Simulation summary

According to hybrid DFT (HSE06), Zn replacing In adjacent to N replacing O in bixbyite indium sesquioxide (charge +3, spin 1/2, on the In site with 6 O at a mean 2.19 Å, about C1 symmetry, nucleus: In with 6 O at 2.10 to 2.24 Å, 3.03 Å from the atom with the most spin) (remark: the isotropic part lacks core polarization) has a ¹¹⁵In hyperfine A-tensor eigenvalue with the smallest absolute value of 97.0 MHz, an intermediate-magnitude principal value of the ¹¹⁵In hyperfine tensor of 97.5 MHz and an A(¹¹⁵In) principal value (largest in magnitude) of 117 MHz.